DFT results

ionizing collision of an electron with a free GeHI3 molecule producing GeHI2 + I⁺ + 2e by CCSD(T)//ωB97X-D3(BJ) (remark: not checked against measurements) => thermochemical threshold energy at 0 K 12.75 eV
the gas-phase dissociative electron attachment e⁻ + Mo(NtBu)2(NH2)2 → Mo(NtBu)2(NH2)⁻ + NH2 by PBE0-D3(BJ)//ωB97X-D3(BJ) (remark: not checked against measurements) => thermochemical threshold energy at 0 K 2.58 eV
gas-phase dissociative electron attachment e⁻ + MoCl3(PMe3)2 → MoCl3(PMe3)⁻ + PMe3 by ωB97M-V//ωB97X-D3(BJ) (remark: not checked against measurements) => thermochemical threshold energy at 0 K -0.76 eV
gas-phase dissociative electron attachment e⁻ + GaMe(CF3) → Ga(CF3) + CH3⁻ by CCSD(T)//ωB97X-D3(BJ) (remark: not checked against measurements) => thermochemical threshold energy at 0 K 1.21 eV
gas-phase ion-pair formation e⁻ + Cu(acac)(CO) → Cu(acac)⁻ + CO⁺ + e⁻, acac: acetylacetonato by ωB97M-V//ωB97X-D3(BJ) (remark: not checked against measurements) => thermochemical threshold energy at 0 K 15.32 eV
gas-phase dissociative ionization e⁻ + Fe(CO)4(CNMe) → Fe(CO)3(CNMe) + CO⁺ + 2 e⁻, CNMe: methyl isocyanide by r2SCAN-D4//ωB97X-D3(BJ) (remark: the double hybrid and the other functionals disagree; a ground state's spin is unsure) => thermochemical threshold energy at 0 K 15.73 eV
gas-phase ion-pair formation e⁻ + OsMe3 → OsMe2⁺ + CH3⁻ + e⁻ by ωB97M-V//ωB97X-D3(BJ) (remark: not checked against measurements) => thermochemical threshold energy at 0 K 10.04 eV
gas-phase dissociative electron attachment e⁻ + TaF5(OMe2) → TaF4(OMe2) + F⁻ by B2GP-PLYP-D3(BJ)//ωB97X-D3(BJ) (remark: not checked against measurements) => thermochemical threshold energy at 0 K 3.01 eV